Formula, Space group, Case, Functional, Remark, Result
alpha-quartz SiO2, P3121, -2% biaxial strain in the (0001) plane, Tersoff (force field), -, energy difference ΔE with respect to the unstrained lattice 3.672 meV per atom; ⟨σ∥⟩ (tension positive) -2.164 GPa
Bi2Te3, -, "sheet, -0.5% biaxial strain in its plane", PBE0@PBE, -, computed band gap 2.1 eV
W2Nb2Se7Te, "Pm, no. 6", -, r2SCAN+rVV10, -, density of states within about 0.4 eV of the Fermi energy 0.417 states/eV per atom
L12 TiPt3, "Pm-3m, no. 221", +1% biaxial strain in the (110) plane, PBEsol, "doubtful: the k-mesh, or the interpolation on it, may be too coarse", density of states within about 0.2 eV of the Fermi energy 0.372 states/eV per atom